DFT results

Crystal; Symmetry; Case; measured; Theory; Theoretical band gap [eV]
Y5AuTe4; -; thin film exposing the (001) face, about 9 Å thick, orientation given in the ordered crystal's axes, with scandium in place of the outermost yttrium; -; HISS; 0.00
ordered W0.5Mo0.5Pt2; #123; (110) surface plane, 7.8 Å thin film; -; HSE06; 0.00
Zr5NbB5; C2/m; -; -; r2SCAN; 0.00
ZrZn3; #194; -; -; r2SCAN+SOC; 0.00
Pd2AuCu3; #123; (110) surface plane, 4.3 Å thin film; -; HSE06; 0.00
Sc2Te3; #148; (11-20) surface plane, 3.5 Å thin film; -; HSEsol; 1.59
IrRh2Pt; #166; (11-20) surface plane, 6.8 Å thin film; -; HSE12s; 0.00
Cd2ZnSeTe2; #36; (010) surface plane, 7.6 Å thin film; -; WC; 1.60
Ti2ZnAl3; #10; -; -; HSE12s; 0.00
ZrNi5B2; #71; (100) surface plane, 6.7 Å thin film; -; HSE06; 0.00
Fe; #191; (11-20) surface plane, 3.8 Å thin film; bulk Fe (phase not stated): band gap 0 eV (a metal, no gap); r2SCAN; 0.00
In2Al2PSbAs2; Cmm2; -; -; r2SCAN; 0.77